DFT results

rock-salt hafnium(IV) carbide in Fm-3m, cubic / PBEsol + SOC / Tc (μ* = 0.10): 0.00 K / Tc (μ* = 0.16): 0.00 K
Y4PSe2S in P2/m, monoclinic / r²SCAN / Tc (μ* = 0.10): 0.23 K / Tc (μ* = 0.16): 0.00 K
Mg2RhAu in P4/mmm / r²SCAN / Tc (μ* = 0.10): 0.00 K / Tc (μ* = 0.16): 0.00 K
La6Ni6P17 in I-43m, cubic / r²SCAN / Tc (μ* = 0.10): 0.00 K / Tc (μ* = 0.16): 0.00 K
rock-salt lanthanum monotelluride in Fm-3m, cubic / PBEsol + SOC / Tc (μ* = 0.10): 0.38 K / Tc (μ* = 0.16): 0.00 K
Sr2PdAu3Al4 in P-4m2 / PBEsol + SOC / Tc (μ* = 0.10): 1.1 K / Tc (μ* = 0.16): 0.33 K
SrMg6Zn6 in Immm, orthorhombic / r²SCAN / Tc (μ* = 0.10): 0.17 K / Tc (μ* = 0.16): 0.00 K
D019 trititanium aluminide / r²SCAN / Tc (μ* = 0.10): 0.00 K / Tc (μ* = 0.16): 0.00 K